Compound; System; Method; Remark; Reaction threshold energy from thermochemistry at 0 K [eV]
IrCl⁻ + H dissociation channel of electron attachment to an isolated IrHCl molecule; -; CCSD(T)//ωB97X-D3(BJ); "not checked against measurements; a ground state's spin is unsure"; 0.93
gas-phase ion-pair process e⁻ + Ta(SH)5 → Ta(SH)4⁺ + SH⁻ + e⁻; -; B2GP-PLYP-D3(BJ)//ωB97X-D3(BJ); not checked against measurements; 7.21
the gas-phase dissociative ionization e⁻ + WCl3 → WCl2 + Cl⁺ + 2 e⁻; -; PBE0-D3(BJ)//ωB97X-D3(BJ); "not checked against measurements; a ground state's spin is unsure"; 17.41
the gas-phase dissociative electron attachment e⁻ + Be(OH) → Be + OH⁻; -; PBE0-D3(BJ)//ωB97X-D3(BJ); not checked against measurements; 3.09
dissociative ionization of gaseous SbH3 into SbH2 + H⁺ + 2 e⁻ by electron impact; -; r2SCAN-D4//ωB97X-D3(BJ); not checked against measurements; 16.33
the gas-phase ion-pair formation e⁻ + Ta(NtBu)F3 → TaF3⁻ + NtBu⁺ (rearranged) + e⁻; -; ωB97M-V//ωB97X-D3(BJ); not checked against measurements; 11.02
gas-phase ion-pair process e⁻ + CF3NF2 → CF3⁺ + NF2⁻ + e⁻; parent molecule: pentafluoromethylamine; PBE0-D3(BJ)//ωB97X-D3(BJ); not checked against measurements; 10.72
gas-phase dissociative ionization e⁻ + RuCpMe(CO)2 → RuCp(CO)2⁺ + CH3 + 2 e⁻; -; r2SCAN-D4//ωB97X-D3(BJ); not checked against measurements; 9.22
the gas-phase dissociative electron attachment e⁻ + SiCl2(OMe) → SiCl(OMe)⁻ + Cl; -; r2SCAN-D4//ωB97X-D3(BJ); not checked against measurements; 2.40
the gas-phase dissociative ionization e⁻ + InMe(OH2) → In(OH2)⁺ + CH3 + 2 e⁻; -; CCSD(T)//ωB97X-D3(BJ); not checked against measurements; 7.33
gas-phase DEA channel NbO(NH2)2 + e⁻ → NbO(NH2)⁻ + NH2; -; CCSD(T)//ωB97X-D3(BJ); "not checked against measurements; some of this molecule's thresholds have a large triples correction; a ground state's spin is unsure"; 3.57
gas-phase dissociative ionization e⁻ + ZrCp2Cl2 → ZrCp2Cl + Cl⁺ + 2 e⁻; -; PBE0-D3(BJ)//ωB97X-D3(BJ); not checked against measurements; 17.29
the gas-phase ion-pair formation e⁻ + [TaCl5]2 → TaCl5⁺ + TaCl5⁻ + e⁻; -; PBE0-D3(BJ)//ωB97X-D3(BJ); not checked against measurements; 8.33
formation of the Ir(CO)⁺/H⁻ ion pair in electron collisions with free IrH(CO) molecules; -; ωB97M-V//ωB97X-D3(BJ); "not checked against measurements; unsure, as CCSD(T) disagrees; includes a large, rough spin-orbit shift"; 10.28
the gas-phase dissociative electron attachment e⁻ + Zn(CH2SiMe3)Cl → ZnCl⁻ + CH2SiMe3; -; r2SCAN-D4//ωB97X-D3(BJ); not checked against measurements; 1.01
the gas-phase ion-pair formation e⁻ + H2CS → CH2⁺ + S⁻ + e⁻; -; ωB97M-V//ωB97X-D3(BJ); not checked against measurements; 13.81
gas-phase ion-pair formation e⁻ + InEtCl2 → InEtCl⁺ + Cl⁻ + e⁻; -; ωB97M-V//ωB97X-D3(BJ); not checked against measurements; 7.17
the gas-phase dissociative electron attachment e⁻ + SiCl(NHMe) → Si(NHMe)⁻ + Cl; -; CCSD(T)//ωB97X-D3(BJ); "not checked against measurements; a ground state's spin is unsure"; 4.42
gas-phase DEA channel W(CO)5(NH3) + e⁻ → W(CO)4(NH3)⁻ + CO; -; r2SCAN-D4//ωB97X-D3(BJ); not checked against measurements; 0.52
dissociative ionization of gas-phase WF(OH) by electron impact to give W(OH)⁺ + F + 2e⁻; -; CCSD(T)//ωB97X-D3(BJ); "not checked against measurements; a ground state's spin is unsure"; 13.71
formation of the BrF⁺/F⁻ ion pair in electron collisions with free BrF2 molecules; -; PBE0-D3(BJ)//ωB97X-D3(BJ); not checked against measurements; 9.78
the gas-phase ion-pair formation e⁻ + MgCl(NCO) → MgCl⁺ + NCO⁻ + e⁻; -; PBE0-D3(BJ)//ωB97X-D3(BJ); not checked against measurements; 8.98
the gas-phase dissociative electron attachment e⁻ + nPrOH → CH2CH2OH⁻ + CH3; parent molecule: 1-propanol; B2GP-PLYP-D3(BJ)//ωB97X-D3(BJ); not checked against measurements; 3.13
Rh(CO)2 + H⁻ channel of DEA to gaseous RhH(CO)2; -; r2SCAN-D4//ωB97X-D3(BJ); not checked against measurements; 2.19
dissociative ionization of gaseous CCl2BrI into CClBrI + Cl⁺ + 2 e⁻ by electron impact; -; CCSD(T)//ωB97X-D3(BJ); -; 15.76
gas-phase ion-pair formation e⁻ + BMeCl2 → BMeCl⁺ + Cl⁻ + e⁻; -; PBE0-D3(BJ)//ωB97X-D3(BJ); not checked against measurements; 8.38
dissociative ionization of gas-phase SnOI by electron impact to give SnO⁺ + I + 2e⁻; -; CCSD(T)//ωB97X-D3(BJ); not checked against measurements; 10.30
gas-phase dissociative ionization e⁻ + BEt → B⁺ + C2H5 + 2 e⁻; -; r2SCAN-D4//ωB97X-D3(BJ); not checked against measurements; 12.25
gas-phase dissociative ionization e⁻ + Nb(NMe2) → Nb⁺ + NMe2 + 2 e⁻; -; ωB97M-V//ωB97X-D3(BJ); "not checked against measurements; unsure, as CCSD(T) disagrees; an atom's spin-orbit lowering may be too small"; 9.93
the gas-phase dissociative ionization e⁻ + AlH3(AsH3) → AlH3 + AsH3⁺ + 2 e⁻; -; PBE0-D3(BJ)//ωB97X-D3(BJ); not checked against measurements; 10.23
gas-phase ion-pair formation e⁻ + tBuOH → OtBu⁺ (rearranged) + H⁻ + e⁻; parent molecule: tert-butanol; B2GP-PLYP-D3(BJ)//ωB97X-D3(BJ); not checked against measurements; 9.72
gas-phase dissociative electron attachment e⁻ + AlH2(hmds) → AlH2⁻ + hmds; hmds: bis(trimethylsilyl)amido; PBE0-D3(BJ)//ωB97X-D3(BJ); not checked against measurements; 3.58